Calculated properties

- pristine Ru(0001), N atom (bonded to 2 C and Hf, and to Ru of the surface; one of 3 alike) of intact adsorbed HfCp(NMe2)3, surface coverage 0.99 nm⁻²: r2SCAN ΔSCF on r2SCAN+rVV10 geometries (remark: not checked against measurements) core-level N 1s binding-energy shift (relative to N bonded to 2 C and Hf in gaseous HfCp(NMe2)3, after adding the adsorbate-free surface's work function) 1.07 eV, initial-state part of the N 1s shift (relative to N bonded to 2 C and Hf in gaseous HfCp(NMe2)3, after adding the adsorbate-free surface's work function) 3.33 eV, final-state (screening) part of the N 1s shift (relative to N bonded to 2 C and Hf in gaseous HfCp(NMe2)3, after adding the adsorbate-free surface's work function) -2.26 eV
- niobium selenide (Nb$_2$Se$_3$) (P2$_1$/m), r²SCAN meta-GGA geometry, axes labelled c, a, b from longest to shortest: DFT-HSE06 mean Fermi velocity 3.72 ×10⁵ m/s
- amorphous Si3N4 with 4.3 NH2 and 4.3 NH per nm², reaction [C6H4N3]* + HfCl4 → Cl* + [C6H4N3]HfCl3 at a full inhibitor layer of benzotriazole (bound by benzotriazole + NH2* → C6H4N3* + NH3; 3.4 per nm²), less one molecule per cell,, 1.16 nm² cell, gas at 10 Pa: transition-state theory on ωB97M-V//r2SCAN+rVV10 (remark: not checked against measurements; an unconfirmed saddle; its edge-sharing tetrahedra may be unusually reactive; one patch of a glass that a learned potential made; the slab has a lower form; with estimated vibrations) log10 of the net rate per site in s⁻¹, ignoring competing reactions (150 °C) -1.6, log10 of the net rate per site in s⁻¹, ignoring competing reactions (250 °C) 2.5, log10 of the net rate per site in s⁻¹, ignoring competing reactions (350 °C) 3.4
- Ta/1H-MoSe$_2$ free-standing monolayer with one Se2 double vacancy, both Se atoms of a column removed (one Ta atom): HSE06+rVV10 on r2SCAN+rVV10 geometries (remark: the same calculation in r2SCAN+rVV10 missed its lab check) binding energy (at its deepest site, against the free atom, positive if bound) 6.96 eV, energy relative to the free atom (at the transition state for passing through) -5.19 eV, energy relative to an adatom on the pristine sheet (at its deepest site) -4.57 eV, energy relative to an adatom on the pristine sheet (at the transition state for passing through) -2.80 eV
- a-InGaZnO (In:Ga:Zn = 1:3:2), Zn atom (neighbours O at 1.94, 1.97, 1.98 and 2.07 Å; nearest metal Ga at 2.94 Å; 4.92 Å from the defect) at an O vacancy (charge +1; the missing O was bonded to 1 In and 2 Ga; nearest metals Ga at 1.8 Å, Ga at 1.8 Å, In at 2.5 Å, Ga at 3.0 Å and Zn at 3.2 Å): LAK on r2SCAN geometries (remark: not checked against measurements; a learned potential made the glass; the isotropic part lacks core polarization; this form is never the stable one in HSE06) isotropic ⁶⁷Zn hyperfine coupling 12.0 MHz, principal ⁶⁷Zn hyperfine value (smallest in size) 11.0 MHz, principal ⁶⁷Zn hyperfine value (middle in size) 11.4 MHz, principal ⁶⁷Zn hyperfine value (largest in size) 13.6 MHz
- bare Pt(111) surface, one impact of a neutral 4 eV Xe atom, incidence angle 45° from the surface normal, impact parameters 1.17 and 1.94 Å to two top-layer Pt atoms, slab at 0 K, depth measured from the topmost host atom, positive inward: r2SCAN molecular dynamics (remark: one trajectory, not a mean) distance from the projectile to its nearest atom (at 149.3 fs) 2.30 Å, distance from the projectile to its nearest atom (at 179.3 fs) 2.59 Å, distance from the projectile to its nearest atom (at 215.3 fs) 3.15 Å, distance from the projectile to its nearest atom (at 251.3 fs) 3.49 Å, distance from the projectile to its nearest atom (at 323.3 fs) 4.05 Å, distance from the projectile to its nearest atom (at 359.3 fs) 4.47 Å
- amorphous In-Zn-O with In:Zn = 1:3, Zn atom (bonded to 4 O; 3.62 Å from the defect) at an O vacancy (charge 0; the missing O was bonded to 1 In and 3 Zn; nearest metals Zn at 1.7 Å, Zn at 1.9 Å, In at 2.2 Å, Zn at 2.4 Å and Zn at 3.1 Å): DFT-r2SCAN (remark: not checked against measurements; a learned potential made the glass; it may ionize in a larger cell; with the core hole its sign may differ) initial-state Zn 1s binding-energy shift (relative to its element's mean in the defect-free film) -0.12 eV, initial-state Zn 1s binding-energy shift (relative to the same atom without the defect) 0.01 eV
- amorphous PtAl, melt-quenched, atoms at rest: PBEsol + Kubo-Greenwood (remark: the same calculation in r2SCAN missed its lab check on glasses; a learned potential made the glass) residual resistivity 132 μΩ cm
- a-Al$_2$O$_3$ (7.2 OH/nm²), reaction O-H* + PCl3 → O-PCl2* + HCl, lateral cell area 1.11 nm², under 10 Pa of gas: transition-state theory on optB88-vdW//r2SCAN+rVV10 (remark: not checked against measurements; one patch of a glass that a learned potential made; other bonds change too; the slab has a lower form) Arrhenius activation energy of desorption of the gaseous product (250 °C) 0.44 eV, log10 of the rate constant of desorption of the gaseous product in s⁻¹ (250 °C) 10.7
- a-InGaZnO (In:Ga:Zn = 2:3:1), O atom (bonded to 1 In, 2 Ga and 1 Zn at 1.83 to 2.37 Å), sample 1, generated by quenching, no defect introduced: LAK on r2SCAN geometries (remark: such values missed their lab check; a learned potential made the glass) quadrupole coupling C_Q of ¹⁷O 3.88 MHz
- reaction dmap* → CH3N(CH3)CH2CH(CH2)O* + H* on Al-terminated θ-CuAl2(001), dmap: 1-dimethylamino-2-propoxide: harmonic transition-state theory on rev-vdW-DF2 (remark: this method missed its lab check on barriers; the surface itself rearranges) log10 of the backward rate constant in s⁻¹ (300 °C, per site at unit coverages) 1.9
- HF-induced splitting of GeH$_2$(OH)-TeGeH$_3$ (GeTe model cluster) at its Ge–Te bond under aqueous conditions, associative attack at 1 molar etchant, with 3 more water molecules included explicitly: ωB97M-V/SMD//B3LYP-D4 (remark: this method missed its lab check; the change with temperature is unreliable) Gibbs energy barrier at 80 °C (largest rise from the reactants or any minimum reached first) 74.2 kJ/mol, log10 of the Eyring rate per bond in s⁻¹ (80 °C, 1 mol/L of etchant) 1.9